Q: What does HSE06 hybrid DFT give for a La–Y defect pair (La_{Al}–Y_{Al}) in corundum (Al2O3) (charge +2, spin 1, about C1 symmetry, nucleus: O with 3 Al at 1.86 to 1.92 Å, 1 O at 2.11 Å and 1 La at 2.24 Å, 2.11 Å from the atom with the most spin)?
A: The integrated p spin density inside the atomic PAW sphere is 0.279 electrons.

Q: What does HSE06 hybrid DFT give for a Ge–Mg defect pair (Ge_{Zr}–Mg_{Zr}) in monoclinic ZrO2 (P21/c, no. 14) (charge -1, spin 1/2, about C1 symmetry, nucleus: O with 1 Ge at 1.85 Å and 1 Zr at 2.16 Å, with the most spin) (remark: this charge is never the stable one)?
A: The integrated p spin density inside the atomic PAW sphere is 0.501 electrons.

Q: What does HSE06 hybrid DFT give for F on O's site next to Ge on La's site in hexagonal La2O3 (P-3m1) (charge -1, spin 1/2, on the O site with 4 La at a mean 2.39 Å, about C1 symmetry, nucleus: O with 3 La at 2.25 to 2.34 Å, 2.65 Å from the atom with the most spin) (remark: this charge is never the stable one)?
A: The integrated p spin density inside the atomic PAW sphere is 0.028 electrons.

Q: What does HSE06 hybrid DFT give for a Sc–Y defect pair (Sc_{Hf}–Y_{Hf}) in baddeleyite-type HfO2 (charge -1, spin 1/2, about C1 symmetry, nucleus: O with 2 Hf at 2.03 to 2.12 Å and 1 Sc at 2.06 Å, 2.8 Å from the atom with the most spin) (remark: this charge is never the stable one)?
A: The integrated p spin density inside the atomic PAW sphere is 0.039 electrons.

Task: estimate the HSE06 hybrid DFT result for Cu on B's site in BN (F-43m) (charge 0, spin 1, about C2v symmetry, nucleus: N with 3 B at 1.53 to 1.54 Å and 1 Cu at 1.82 Å, 1.82 Å from the atom with the most spin, mean of 2 alike).
Answer: integrated p spin density inside the atomic PAW sphere 0.244 electrons

Q: What does HSE06 hybrid DFT give for an Al–Fe defect pair (Al_{Ga}–Fe_{Ga}) in β-Ga2O3 (charge +1, spin 2, on the Ga site with 6 O at a mean 2.00 Å and the Ga site with 6 O at a mean 2.00 Å, about C1 symmetry, nucleus: O with 1 Fe at 1.89 Å and 3 Ga at 1.91 to 2.18 Å, 1.89 Å from the atom with the most spin) (remark: the ground state is unsure)?
A: The integrated p spin density inside the atomic PAW sphere is -0.050 electrons.

Q: What does HSE06 hybrid DFT give for a S–vacancy defect pair (S_{O}–V_{Zn}) in wurtzite ZnO (charge -1, spin 1/2, about Cs symmetry, nucleus: O with 4 Zn at 1.96 to 1.99 Å, 3.59 Å from the atom with the most spin, mean of 2 alike) (remark: this charge is never the stable one)?
A: The integrated p spin density inside the atomic PAW sphere is 0.020 electrons.

Q: What does HSE06 hybrid DFT give for Ge on Al's site next to interstitial N in wurtzite AlN (P63mc) (charge +1, spin 1/2, about Cs symmetry, nucleus: N with 1 Ge at 1.84 Å and 3 Al at 1.89 to 1.94 Å, 2.82 Å from the atom with the most spin, mean of 2 alike)?
A: The integrated p spin density inside the atomic PAW sphere is 0.009 electrons.

Task: estimate the HSE06 hybrid DFT result for a Ge–Ge defect pair (Ge_{Y}–Ge_{Y}) in C-type Y2O3 (charge -1, spin 1/2, on the Y site with 6 O at a mean 2.28 Å and the Y site with 6 O at a mean 2.28 Å, about C1 symmetry, nucleus: O with 3 Y at 2.17 to 2.21 Å, 2.75 Å from the atom with the most spin) (remark: this charge is never the stable one).
Answer: integrated p spin density inside the atomic PAW sphere 0.022 electrons

Q: What does HSE06 hybrid DFT give for Y on the Ge site in α-quartz GeO2 (charge +2, spin 3/2, about C1 symmetry, nucleus: O with 1 Ge at 1.82 Å and 1 Y at 2.39 Å, 2.9 Å from the atom with the most spin) (remark: a lower, rearranged state exists; a state with opposed spins is lower; the ground state is unsure)?
A: The integrated p spin density inside the atomic PAW sphere is 0.732 electrons.

Q: What does HSE06 hybrid DFT give for Ni on the Ti site in rutile TiO2 (P42/mnm, no. 136) (charge +2, spin 1, about Cs symmetry, nucleus: O with 3 Ti at 1.93 to 2.04 Å, 2.75 Å from the atom with the most spin) (remark: a lower, rearranged state exists; the ground state is unsure)?
A: The integrated p spin density inside the atomic PAW sphere is 0.042 electrons.